Computed values

With DFT (PBE), we obtain for CrF$_{6}$K$_{2}$Mg (I4/mmm, No. 139) (remark: doubtful: the cell and its end members may not have kept one structure) an energy of mixing from KCrF3 and KMgF3 in the C2/m structure of 10.82 meV/atom.